With PBEsol, we obtain for the (111) surface of Fr2TaCl6 (Fm-3m) (6.0 Å film) a DOS within ~0.2 eV of EF of 1.338 states/eV per atom.
Calculations on the (101) surface of NbRh (P4/mmm) (4.6 Å film) with r2SCAN+D3(BJ) (remark: doubtful: the cells may differ in a second way, such as a distortion that only some of them made, so their differences needn't come from the stated change) yield a DOS within ~0.2 eV of EF of 1.167 states/eV per atom.
Calculations on S(Se)^× in Y8CSe3S4 (R-3m) (32-atom cell) with r2SCAN yield a mean outward displacement of first-shell atoms from the defect site of -0.066 Å and a maximum host-atom displacement of 0.085 Å.
Calculations on Ge2Si5 (I-4m2) with r2SCAN yield a lattice parameter a of 3.895 Å and a unit-cell parameter c of 38.46 Å.
Calculations on the (11-20) surface of Ga2AlBAs4 (R3m) (3.9 Å film) with HSE06 yield a calculated Eg^dir of 2.422 eV.
With HSE06, we obtain for the ordered Cd0.5Hg0.5S0.5Se0.5 (100) surface (Pmn21) (6.3 Å film) a calculated band gap Eg of 2.32 eV.
Calculations on In(Pb) in PbFrF3 (R3c) (1 in 6) with PBEsol+SOC yield a net magnetic moment of the simulation cell (spin only) of 0.973 μ_B, a largest local magnetic moment (spin contribution) of 0.367 μ_B and a magnitude of the largest atomic orbital magnetic moment of 0.007 μ_B.
Calculations on the AlZnTi3 (110) surface (Cmcm) (7.6 Å film) with PBEsol yield a DOS within ~0.2 eV of EF of 1.178 states/eV per atom.
Calculations on Ga2O3 (P63/mmc) with DD-PBE0 yield a calculated largest energy gap near the Fermi level of 4.401 eV and a calculated E_gap (HOMO-LUMO) of 4.401 eV. Experiment gives Ga2O3 (β, C2/m) a band gap of 4.7 eV (approximate).
With AK13, we obtain for Cd2BaRb2SeS3 (Cm) (remark: doubtful) a harmonic mean of the directional hole effective masses of 1.861 mₑ.
Calculations on the CuNiSb2 (11-20) surface (P-3m1) (6.1 Å film) with MACE-MPA-0 (machine-learned potential) yield a specific surface energy of 0.71 J m-2.
Calculations on the (100) surface of IrIn2 (I4/mcm) (12.8 Å film) with PBEsol yield a specific surface energy of 1.26 J m-2.